First-principles data

formula  system  theory  remark  Cl 2p3/2 core-level binding energy (CLBE, from the surface's pre-adsorption vacuum level, aligned to one measured peak) [eV]
amorphous InGaZnO4 with 6.9 OH per nm²  Cl atom (in a molecule with no bond to the surface; accepting 2 H bonds from O) of intact adsorbed SiMe3Cl, coverage 0.86 per nm²  HSE06 ΔSCF on r²SCAN+rVV10 geometries  its lab check passed, but had no case like this; one small patch, and a learned potential made the glass; the surface is metastable, as it has a lower form; partly dissociated, with a bond stretched by over 18%; at best metastable, as a reacted form is lower  202.39